Simulation summary

Q: What does r²SCAN+rVV10//rev-vdW-DF2 give for atomic O adsorbed on Ru(0001) precovered with 1.9 chd per nm² (1.59 nm² cell, chd: 1,3-cyclohexadiene) (remark: the same calculation in rev-vdW-DF2 missed its lab check on clean surfaces)?
A: The formation energy w.r.t. H2O(g) + H2(g) is -0.75 eV.

Q: What does rev-vdW-DF2 give for CoAl(110) slab, Al/Co-terminated, with adsorbed atomic Si (remark: this method missed its lab check)?
A: The formation energy w.r.t. SiH4(g) + H2(g) is -0.76 eV.

Task: estimate the RPBE//rev-vdW-DF2 result for adsorbed CH2OH on Mo(321) (remark: the same calculation in rev-vdW-DF2 missed its lab check).
Answer: formation energy w.r.t. CH4(g) + H2O(g) + H2(g) 0.98 eV

Task: estimate the RPBE//rev-vdW-DF2 result for CH2C(O)CHNC adsorbed on Cu(111) (remark: the same calculation in rev-vdW-DF2 missed its lab check).
Answer: ΔE_form (ref. CH4(g), NH3(g), H2O(g), H2(g)) 9.20 eV